Task: estimate the DFT (r2SCAN) result for As on Si's site next to a vacancy of Si in alpha-quartz SiO2 (P3221) (charge -3).
Answer: Bader charge of O (mean over 2 atoms 4.6 Å from the defect's centre) -1.58 e, Bader charge of O (one atom 5.0 Å from the defect's centre) -1.37 e, Bader charge of O (one atom 5.2 Å from the defect's centre) -1.38 e, Bader charge of O (one atom 5.5 Å from the defect's centre) -1.40 e, Bader charge of O (one atom 5.9 Å from the defect's centre) -1.60 e and Bader charge of Si (one atom 5.9 Å from the defect's centre) 3.18 e

Task: estimate the DFT (r2SCAN) result for the complex formed by carbon replacing oxygen and magnesium replacing hafnium (CO–MgHf) in monoclinic HfO2 (P21/c) (charge +2, on the O site with 3 Hf at 2.04 to 2.14 Å, atom: O with 1 C at 1.31 Å, 1 Mg at 2.23 Å and 2 Hf at 2.42 to 2.63 Å, 1.3 Å from the defect).
Answer: Bader charge of O (ground state) -1.31 e and change in the Bader charge of O (from the perfect crystal) -0.02 e

Q: What does r²SCAN on r²SCAN+rVV10 geometries give for a surface O atom (bonded to 2 Al, and to Si of the adsorbate; 0.4 Å above the adsorbate-free surface's top heavy atom) beside intact adsorbed SiHCl3 on clean (0001)-oriented α-Al2O3 surface (coverage 0.73 per nm²) (remark: at best metastable, as a reacted form is lower; a bond of the surface opens)?
A: The Bader charge of O (ground state) is -1.65 e and the Bader charge of O (with the core hole, counting its charge) is -0.96 e.